First-principles data

[r²SCAN+rVV10] SiMe3(NMe2) adsorbed on α-cristobalite SiO2(101) with 2.4 OSiMe3 and 2.4 OH per nm², not dissociated, surface concentration 0.61E14 cm-2 (remark: not checked against measurements; one of several forms of this termination): adsorption energy (negative if bound) = -0.59 eV
[RPBE-D3//r²SCAN+rVV10] BMe3 adsorbed on Si(100)-(2×1), with one Cl on each dimer atom, not dissociated, surface concentration 0.85E14 cm-2 (remark: not checked against measurements): adsorption energy (negative if bound) = -0.25 eV
[rev-vdW-DF2//r²SCAN+rVV10] C2H6 on fluorinated m-HfO2(001) (7.6 bridging F/nm²), not dissociated, surface concentration 0.95E14 cm-2 (remark: not checked against measurements; one of several forms of this termination; the surface is metastable, as it has a lower form): adsorption energy (negative if bound) = -0.29 eV
[RPBE-D3//r²SCAN+rVV10] BMe3 adsorbed on fluorinated α-Al2O3(0001), with 15.3 bridging F per nm², coverage 0.73 per nm², intact (remark: not checked against measurements): adsorption energy (negative if bound) = -0.32 eV